At the GGA-PBEsol level, the band of the O-H stretch of OH bonded to two Zr (one mode per cell) at the reacting site before the step O-H* + SiMe3(NMe2) → O-SiMe3* + HNMe2 on hydroxylated monoclinic ZrO2(-111), with 4.5 bridging OH per nm² (1.3 nm² cell) (remark: not checked against measurements; rough, from few k-points) shows an integrated IR absorption intensity per cell, summed over both in-plane polarisations of 29 km/mol.
According to rev-vdW-DF2, the band of the antisymmetric N-H stretch of NH2 bonded to Si (one mode per cell) at the reacting site after the step NH3(g) → NH2* + H* (at the two atoms of one dimer (bare Si and bare Si)) on Si(001)-2×1 surface without adsorbates (2.4 nm² supercell) (remark: not checked against measurements; the product may have lower forms) has an IR band intensity per simulation cell (electric field along the surface normal) of 0.0 km/mol.
According to rev-vdW-DF2, the band of the antisymmetric Hf-O stretch of O bonded to three Hf (mixed with the skeletal bend at Hf bonded to Cl and six O; one mode per cell) at the reacting site after the step O-H* + HfCl4 → O-HfCl3* + HCl on hydroxylated monoclinic HfO₂(1̄11) with terminal and bridging OH densities of 2.3 and 2.3 nm⁻² respectively (1.3 nm² supercell) (remark: not checked against measurements; the product may have lower forms) has an IR band intensity per simulation cell (electric field along the surface normal) of 82 km/mol.
At the r²SCAN+rVV10 level, the band of the Si-N stretch of NH2 bonded to Si (mixed with the motion of the slab's own bonds; one mode per cell) at the reacting site before the step N-H* + Si(nPr)Cl3 → N-Si(nPr)Cl2* + HCl on (0001) surface of β-Si₃N₄ bearing 6.0 NH₂ and 6.0 NH per square nanometer (1.5 nm² supercell) (remark: not checked against measurements) shows an IR band intensity per simulation cell (electric field along the surface normal) of 22 km/mol.
According to r²SCAN+rVV10, the band of the Si-O stretch of OH bonded to Si (mixed with the bend of OH bonded to Si; motion of the slab's own bonds; 3 modes per cell) at the reacting site before the step O-H* + SiMe2(NMe2)2 → O-SiMe(NMe2)2* + CH4 on α-cristobalite SiO₂(101) surface with 4.9 single silanol groups per nm² (1.6 nm² supercell) (remark: not checked against measurements) has an IR band intensity per simulation cell (electric field along the surface normal) of 300 km/mol.
At the GGA-PBEsol level, the band of the symmetric Si-C stretch of CH3 bonded to Si (mixed with the skeletal bend at Al bonded to four N; one mode per cell) at the reacting site after the step SiMe3(NMe2) → SiMe3* + NMe2* on bare AlN(10-10) (0.9 nm² supercell) (remark: not checked against measurements; the product may have lower forms) shows an IR band intensity per simulation cell (electric field along the surface normal) of 10 km/mol.
At the r²SCAN+rVV10 level, the band of the Si-H stretch of SiH bonded to two Ge and Si (mixed with the Si-H stretch of SiH bonded to Ge and two Si; 2 modes per cell) on Si₀.₅Ge₀.₅(100)-(2×1):H (one H bonded to each dimer atom) (1.2 nm² supercell) (remark: not checked against measurements; this method's intensities are noisy on Si and Ge, and weak ones by twofold or more; one random arrangement of the alloy) shows an IR band intensity per simulation cell (electric field along the surface normal) of 74 km/mol.
According to r²SCAN+rVV10, the band of the bend of OH bonded to three Mg (6 modes per cell) at the reacting site after the step O-H* + MoO2Cl2 → O-MoO2Cl* + HCl on hydroxylated MgO(111), with 13.1 bridging OH per nm² (0.9 nm² cell) (remark: not checked against measurements; the product may have lower forms; less sure, as it couples to atoms that were held) has an IR band intensity per simulation cell (electric field along the surface normal) of 4.1 km/mol.